DFT results

formula & symmetry & method & volume [Å3/atom] \\
\hline
BaSrFe₂O₅ & Immm & DFT-r2SCAN & 13.9 \\